HISS predicts that the (100) face of CaMgIn [P4/nmm, tetragonal] (t_film = 8.9 Å) has a theoretical electronic band gap of 0.00 eV. r²SCAN predicts that HfTiP [P31m, trigonal] has an electronic density of states near the Fermi level (within about 0.4 eV) of 0.795 states/eV per atom. r²SCAN gives Au-site Cd (CdAu) in Sc₄Ir₂Au [R3̄m, rhombohedral] (1/4 substitution) a substitution energy E_sub of 1.28 eV. HISS gives the (100) face of B₅P₂AsSb₂ [C2, monoclinic] (t_film = 15.3 Å) a valence band maximum below the vacuum level of 5.30 eV. r²SCAN gives Cu-site Ga (GaCu) in AuCu I (1/16 substitution) a relative change in mean atomic volume of 0.659 %. HSE predicts that the (001) face of YGe [I4₁/amd, tetragonal] (t_film = 10.6 Å) (remark: doubtful: it includes the strain energy of another functional's geometry) has a surface energy γ of 0.98 J/m². GGA-PBEsol predicts that the (100) surface of Ag2CuSn [Pmmn] (4.6 Å film) (remark: doubtful) has an electronic density of states near the Fermi level (within about 0.2 eV) of 0.496 states/eV per atom. r²SCAN gives O-site S (SO) in La₃BiO [R3̄m, rhombohedral] (1/9 substitution) (remark: doubtful) a substitution energy E_sub of 2.33 eV. r²SCAN predicts that a neutral In interstitial (Inᵢ) in Zr₂Rh₂In [P4/mbm, tetragonal] (30-atom supercell) has an electronic density of states near the Fermi level (within about 0.4 eV) of 0.602 states/eV per atom. HSE gives MoRu₂Co [P6̄m2, hexagonal] a theoretical electronic band gap of 0.00 eV. r²SCAN predicts that Ti2V3C4 [C2/m] has an electronic density of states near the Fermi level (within about 0.4 eV) of 0.418 states/eV per atom. r2SCAN+D3(BJ) predicts that a 2D form of Hf₂Ti₂Se₇Te [Pm, monoclinic] (1-layer) has a work function Φ of 5.30 eV. r²SCAN gives a neutral Rh vacancy (VRh) in RhCuZn₆ [Pmm2, orthorhombic] (32-atom supercell) an electronic density of states near the Fermi level (within about 0.4 eV) of 0.285 states/eV per atom. HISS predicts that a neutral Pd interstitial in Ti4PdS8 [C2/m] (26-atom cell) has an electronic density of states near the Fermi level (within about 0.4 eV) of 0.176 states/eV per atom. HSEsol gives the (112̄0) face of Pb₃Sn₂Se₂Te₃ [R3m, rhombohedral] (t_film = 8.8 Å) an electron affinity of 3.65 eV. GGA-PBEsol gives a (110) slab of NbPt₂ (t ≈ 10 Å, outermost Nb atoms replaced with Ta) a mean NN distance of 2.670 Å, an out-of-plane distance between the outermost atoms of 7.053 Å and a distance from a substituent to the closest unsubstituted atom of the slab of 2.672 Å. HSE gives Ca₂Sn₂AsP [P4mm, tetragonal] an electronic density of states near the Fermi level (within about 0.2 eV) of 0.201 states/eV per atom. r²SCAN gives Al-site Ge (GeAl) (next to 8 Al and 4 Cu) in CuAl₇ [Cm, monoclinic] (1/42 substitution) an electronic density of states near the Fermi level (within about 0.4 eV) of 0.333 states/eV per atom. PET-OMAD-S (machine-learned potential) predicts that TiCu₂Al₄ [R3m, rhombohedral] has an elastic constant C44 of 45.47 GPa, an isotropic Poisson ratio (VRH) of 0.318, a speed of sound (longitudinal, polycrystalline) of 5.815 km s⁻¹, a transverse elastic wave velocity in the polycrystal of 3.002 km s⁻¹ and a Debye characteristic temperature from elastic data of 408.7 K. DFT-LDA predicts that a neutral Se vacancy (VSe) (site 2 of 3) in a sheet of Hf₂Pt₂S₃Se₅ (36-atom supercell) (remark: doubtful) has an electron affinity of 5.15 eV. HSE gives the (001) face of Mg₂GeSi₂O₈ [C2/m, monoclinic] (t_film = 15.2 Å) a valence band maximum below the vacuum level of 7.77 eV. AM05 gives Cd₆ZnSe₃Te₄ [Cm, monoclinic] (remark: doubtful: it includes the strain energy of another functional's geometry) a formation energy of -0.48 eV/atom. DFT-LDA gives NbPtCu₄ [F4̄3m, cubic] (remark: doubtful: the average over energy may be far from the value at the Fermi level itself, and can even change the other way) an electronic density of states near the Fermi level (within about 0.4 eV) of 0.495 states/eV per atom. GGA-PBEsol predicts that alpha-Ta has an isotropic Poisson ratio (VRH) of 0.358, a speed of sound (longitudinal, polycrystalline) of 4.137 km s⁻¹, a transverse elastic wave velocity in the polycrystal of 1.943 km s⁻¹ and a Debye characteristic temperature from elastic data of 250.0 K. When it is measured, the Poisson's ratio is 0.342 (bcc), the longitudinal speed of sound is 4100 m/s (bcc), the transverse speed of sound is 2090 m/s (isotropic, derived from tabulated elastic moduli) and the Debye temperature is 240 K (calorimetric, limit at 0 K). PET-OMat-S (machine-learned potential) predicts that DyRh₂Si₂ [I4/mmm, tetragonal] has a volume per atom of 16.4 Å^3/atom. N12 predicts that Rh₂Sb [Pnma, orthorhombic] has an electronic density of states near the Fermi level (within about 0.4 eV) of 0.687 states/eV per atom. rVV10 predicts that VPdTe₄ [Cm, monoclinic] has a formation energy of -0.23 eV/atom. r2SCAN+D3(BJ) predicts that a 2D form of HBiSe₂O₆ [Cmc2₁, orthorhombic] (1-layer) has a cleavage energy Ecl of 0.15 J/m². DFT-LDA predicts that NbBr2I2 [Immm] has a theoretical largest energy gap near the Fermi level of 0.768 eV and a theoretical gap between the highest occupied and lowest unoccupied levels of 0.768 eV. HISS predicts that a neutral Ge vacancy (site 13 of 13) in SnGe13C2 [Cm] (48-atom cell) (remark: doubtful: a label or description may not fit the structure that was computed) has an electronic density of states near the Fermi level (within about 0.4 eV) of 0.132 states/eV per atom. GGA-PBEsol predicts that the (100) face of Sc₅SiSe₄ [I4/m, tetragonal] (t_film = 17.1 Å) has a surface energy γ of 0.95 J/m². r²SCAN predicts that the (110) face of ordered Hf₀.₅Zr₀.₅Ga [I4₁md, tetragonal] (t_film = 8.1 Å) has a surface energy γ of 1.78 J/m².